DFT results

Within DFT-HSE06, the Au_Si–H complex near the Si(001)/SiO₂ interface (3.6 Å into the Si from interface 1) (remark: one site in one model) is found to have a M_tot (spin) for charge state -1 of 1 Bohr magnetons and a Hirshfeld spin on the main spin-bearing atom, Au, q = -1 of 0.20 Bohr magnetons.
an O vacancy in the near-interface region of crystalline monoclinic ZrO₂(001) on amorphous SiO₂ (3.5 Å into the monoclinic ZrO2 from interface 2, at a site bonded to 3 Zr) was studied in DFT-HSE06 (remark: one site in one model; the defect moves or rebonds away from this site), where its M_tot (spin) for charge state +2 equals 0.00 Bohr magnetons and its shortest Zr-Zr distance across the vacancy in charge state +2 equals 3.23 Å.
an adatom of Al on free-standing puckered monolayer GeS was studied in DFT-HSE06 (remark: the same atoms are lower as another defect; such sites, shapes and spins missed their lab check), where its overall spin moment when the charge is +2 equals 1 Bohr magnetons, its d(Al–S) to the nearest neighbour at q = +2 equals 2.34 Å, its elevation of the aluminum atom above the sheet's outer plane of atoms with charge +2 equals 0.96 Å, its Bader charge of Al for the defect in charge state +2 equals 1.53 e, its overall spin moment when the charge is +1 equals 0.0 Bohr magnetons and its d(Al–S) to the nearest neighbour at q = +1 equals 2.47 Å.
an N(Si)2(Ga) dangling-bond defect near the interfaces of Si₃N₄ with the polar faces of GaN (1.3 Å into the amorphous Si3N4 from interface 1, the Ga face, (0001), of GaN against Si3N4) was studied in DFT-HSE06 (remark: one site in one model; the carrier is trapped on other atoms nearby), where its M_tot (spin) for charge state 0 equals 1 Bohr magnetons, its shortest interatomic distance from the N atom to a bonded neighbour, Si, charge state 0 equals 1.744 Å, its IAO charge of the N atom, charge state 0 equals -1.00 e and its Hirshfeld spin on the main spin-bearing atom, N, q = 0 equals 0.67 Bohr magnetons.
nitrogen on oxygen's site with extra hydrogen near the interface of amorphous SiO₂ on amorphous InGaZnO₄, model 2 (3.5 Å into the amorphous InGaZnO4 from interface 2) was studied in DFT-HSE06 (remark: one site in one model; the passivant doesn't stay bonded at the defect), where its M_tot (spin) for charge state +1 equals 1 Bohr magnetons and its Hirshfeld spin on the main spin-bearing atom, N, q = +1 equals 0.81 Bohr magnetons.
Within DFT-HSE06, phosphorus vacancy near the heterointerface of pseudomorphic In₀.₅Ga₀.₅As grown on InP(001) (2.3 Å into the InP from interface 1, at a site bonded to 4 In) (remark: one site in one model) is found to have a M_tot (spin) for charge state -1 of 0.00 Bohr magnetons and a shortest In-In distance across the vacancy in charge state -1 of 3.08 Å.
a Ga vacancy with added 2 H near the interface of Si3N4 on the polar faces of Al0.25Ga0.75N (3.2 Å into the Al0.25Ga0.75N from interface 1, the metal face, (0001), of Al0.25Ga0.75N against Si3N4) was studied in DFT-HSE06 (remark: one site in one model), where its M_tot (spin) for charge state +2 equals 1 Bohr magnetons and its Hirshfeld spin on the main spin-bearing atom, N, q = +2 equals 0.73 Bohr magnetons.
Within HSE06-D3(BJ) on r2SCAN+rVV10 geometries, one C atom on free-standing graphene with a divacancy (where it lands) (remark: bonds of the sheet break open) is found to have a net spin moment of 2 Bohr magnetons.
Within DFT-r2SCAN, an extra Ir atom in hydrogenated amorphous silicon carbide (SiC:H) with 42% H (charge 0, mean over cells) (remark: the glass is a bond-switching model; charge or spin leaves the guest in some cells) is found to have an initial-state total magnetic moment for migration of 1 Bohr magnetons, a distance from Ir to its nearest atom at the start of migration of 1.97 Å and a lattice strain energy of the amorphous network before the migration jump of 3.55 eV.
Within HSE06-D3(BJ) on r2SCAN+rVV10 geometries, one HCl molecule on free-standing monolayer H-phase MoS₂ with a seven-atom vacancy of one Mo and its six S neighbours (dissociated and chemisorbed) (remark: one such state, which may not be the lowest) is found to have a net spin moment of 0.00 Bohr magnetons, a largest antiparallel atomic moment, magnitude in the PAW sphere of 0.68 Bohr magnetons, a largest per-atom magnetic moment, absolute size within its PAW sphere of 0.72 Bohr magnetons and a calculated E_LUMO − E_HOMO at Γ (74 sheet atoms per periodic cell) of 0.72 eV.
Within DFT-HSE06, a V_O carrying 2 extra H atoms near the Al₂O₃/Al₀.₂₅Ga₀.₇₅N(0001) heterointerface (0.8 Å into the amorphous Al2O3 from interface 1, the Ga face, (0001), of Al0.25Ga0.75N against Al2O3) (remark: one site in one model) is found to have a M_tot (spin) for charge state 0 of 0.00 Bohr magnetons.
a Si vacancy near the interface of HfO2/SiO2 on Si(001) (4.4 Å into the Si from interface 1, the upper (001) face of Si against SiO2, at a site bonded to 4 Si) was studied in DFT-HSE06 (remark: one site in one model; a broken-symmetry spin state), where its M_tot (spin) for charge state 0 equals 0.00 Bohr magnetons, its shortest Si-Si distance across the vacancy in charge state 0 equals 2.83 Å and its Hirshfeld spin on the main spin-bearing atom, Si, q = 0 equals 0.48 Bohr magnetons.